At the r2SCAN+rVV10 level, single N atom on free-standing graphene, divacancy with 4 rim C → O substitutions (at the TS for diffusion through the layer) (remark: bonds of the sheet break open; the spin state depends on the k-mesh) shows a magnetic moment from the integrated net spin density of 0.00 Bohr magnetons.
According to DFT-HSE06, Ga on As's site near the interface of HfO2 on GaAs(110) (5.2 Å into the GaAs from interface 1, the upper (110) face of GaAs against HfO2, at a site bonded to 4 Ga) (remark: one site in one model) has a total spin magnetic moment (q = -1) of 1 Bohr magnetons, a nearest-neighbour distance of the Ga atom (Ga–Ga), q = -1 of 2.391 Å, an IAO partial charge on Ga (charge state -1) of -0.28 e and a largest Hirshfeld atomic magnetic moment, on Ga, in charge state -1 of 0.21 Bohr magnetons.
According to DFT-HSE06, an O vacancy with added 2 H near the interface of amorphous Al2O3 on β-Ga2O3(-201) (3.3 Å into the β-Ga2O3 from interface 1) (remark: one site in one model; the passivant doesn't stay bonded at the defect) has a total spin magnetic moment (q = +3) of 1 Bohr magnetons and a largest Hirshfeld atomic magnetic moment, on Ga, in charge state +3 of 0.26 Bohr magnetons.
According to rev-vdW-DF2 on r2SCAN+rVV10 geometries, one O2 molecule on free-standing graphene with a V2 defect whose 4 edge carbons are exchanged for O (at the TS for diffusion through the layer) has a magnetic moment from the integrated net spin density of 2 Bohr magnetons.